Calculated properties

| compound | case | method | remark | IR intensity per cell from the dynamic dipole normal to the surface [km/mol] |
|---|---|---|---|---|
| α-cristobalite SiO₂(101) surface with 4.9 single silanol groups per nm² | band of the symmetric C-H stretch of CH3 bonded to O (2 modes per cell) at the reacting site after the step O-H* + Si(nPr)(OMe)3 → O-Si(nPr)(OMe)2* + MeOH, 1.6 nm² supercell | rev-vdW-DF2 | not checked against measurements; the product may have lower forms | 41 |
| clean Si(001)-2×1 | band of the skeletal bend at C bonded to four Si (mixed with the C-Si stretch of SiH3 bonded to C; one mode per cell) at the reacting site after the step SiH4(g) → SiH3* + H* (at the two atoms of one dimer (bare Si and bare C)), 2.4 nm² cell | GGA-PBEsol | not checked against measurements; the product may have lower forms | 0.5 |
| β-Si3N4(0001) with 6.0 NH2 and 6.0 NH per nm² | band of the symmetric N-H stretch of NH2 bonded to Mo (one mode per cell) at the reacting site after the step N-MoF5* + NH3 → N-MoF4(NH2)* + HF (earlier: MoF6 binds at N-H and loses F as HF; one surface proton had also moved), 1.5 nm² cell | r²SCAN+rVV10 | not checked against measurements; the product may have lower forms | 18 |